Formula & Space group & Method & Remark & Result \\
\hline
cesium samarium copper sulfide (CsSm2CuS4) & Cmcm & HSE06 hybrid DFT & 4f levels left out & calculated least direct gap 1.89 eV \\
NH4AgWS4 & I-4 & HSE06 hybrid DFT & - & calculated least direct gap 2.77 eV; calculated band gap with spin-orbit coupling 2.44 eV; calculated least direct gap with spin-orbit coupling 2.74 eV \\